Simulation summary

DFT-LDA predicts that GaAs (No. 194) has an electronic density of states near the Fermi level (within about 0.2 eV) of 0.414 states/eV per atom, an average Fermi velocity of 9.102 10⁵ m/s and an E − E$_{ZB}$ of 286.6 meV/atom. SCAN predicts that Ti$_2$Zn$_2$InGa (No. 187) has an electronic density of states near the Fermi level (within about 0.2 eV) of 0.296 states/eV per atom. DFT (PBEsol) gives Cu3Au-type TiIr$_3$ ((001)-plane biaxial strain: +2%, cell clamped out of plane) an electronic density of states near the Fermi level (within about 0.2 eV) of 0.711 states/eV per atom, an average Fermi velocity of 4.660 10⁵ m/s, a strain energy of 23.69 meV/atom and an average of the two in-plane principal stresses (tension taken as positive) of 13.11 GPa. optB88-vdW predicts that LaAgGa$_6$ (No. 123) has an electronic density of states near the Fermi level (within about 0.2 eV) of 0.268 states/eV per atom. DFT (PBEsol) gives SnSiGe2 (Fmm2) (+1.5% biaxial strain in the (010) plane) an electronic density of states near the Fermi level (within about 0.2 eV) of 0.067 states/eV per atom, a strain energy of 3.323 meV/atom and an average of the two in-plane principal stresses (tension taken as positive) of 1.390 GPa. HSE06 hybrid DFT predicts that ZrNbGaC (No. 186) has an electronic density of states near the Fermi level (within about 0.2 eV) of 0.237 states/eV per atom. DFT (PBEsol) gives ZrNi$_2$Sn (No. 194) (using the ZrNi$_2$Al cell parameters) an electronic density of states near the Fermi level (within about 0.2 eV) of 0.686 states/eV per atom. MS2 predicts that SrCu$_3$Ag$_2$ (No. 191) (remark: doubtful) has an electronic density of states near the Fermi level (within about 0.2 eV) of 0.432 states/eV per atom. r2SCAN+SOC predicts that Cu$_2$HgSnSTe$_3$ (No. 8) (pressure: 4.5 GPa) has an electronic density of states near the Fermi level (within about 0.2 eV) of 0.032 states/eV per atom. WC gives NiTa (No. 129) an electronic density of states near the Fermi level (within about 0.2 eV) of 0.540 states/eV per atom and an average Fermi velocity of 4.217 10⁵ m/s. DFT-LDA gives HfZrSnTe6 (P3m1) an electronic density of states near the Fermi level (within about 0.2 eV) of 0.365 states/eV per atom. r2SCAN+SOC gives Mo$_2$RhCo (No. 47) (+3.6% strain applied along the [001] axis) an electronic density of states near the Fermi level (within about 0.2 eV) of 0.599 states/eV per atom and an average Fermi velocity of 4.625 10⁵ m/s.